Calculated properties

Bi on Si's site in β-Si3N4 (P63/m) (charge +1) was studied in r2SCAN (remark: such values missed their lab check), where its initial-state N 1s binding-energy shift from the perfect crystal (one atom 2.0 Å from the defect's centre, the lower in value of 2 sorts there) equals 0.94 eV, its initial-state N 1s binding-energy shift from the perfect crystal (mean over 3 atoms 2.0 Å from the defect's centre, the higher in value of 2 sorts there) equals 1.21 eV, its initial-state N 1s binding-energy shift from the perfect crystal (one atom 2.9 Å from the defect's centre) equals 1.06 eV and its initial-state N 1s binding-energy shift from the perfect crystal (mean over 3 atoms 3.3 Å from the defect's centre) equals 0.73 eV. Within r2SCAN, H_i–H_i in AlN (q = 0) (remark: such values missed their lab check) is found to have an initial-state N 1s binding-energy shift from the perfect crystal (mean over 3 atoms 2.2 Å from the defect's centre, the lower in value of 2 sorts there) of -0.08 eV and an initial-state N 1s binding-energy shift from the perfect crystal (mean over 3 atoms 2.2 Å from the defect's centre, the higher in value of 2 sorts there) of 0.08 eV. Within r2SCAN, B_Si–V_N in Si2N2O (No. 36) (q = 0) (remark: such values missed their lab check) is found to have an initial-state N 1s binding-energy shift from the perfect crystal (mean over 2 atoms 2.8 Å from the defect's centre) of 0.15 eV, an initial-state Si 2p binding-energy shift from the perfect crystal (one atom 2.9 Å from the defect's centre) of 0.11 eV, an initial-state Si 2p binding-energy shift from the perfect crystal (one atom 3.3 Å from the defect's centre) of 0.03 eV, an initial-state O 1s binding-energy shift from the perfect crystal (one atom 3.4 Å from the defect's centre) of 0.03 eV, an initial-state Si 2p binding-energy shift from the perfect crystal (one atom 3.4 Å from the defect's centre) of 0.21 eV and an initial-state Si 2p binding-energy shift from the perfect crystal (one atom 3.5 Å from the defect's centre) of -0.09 eV.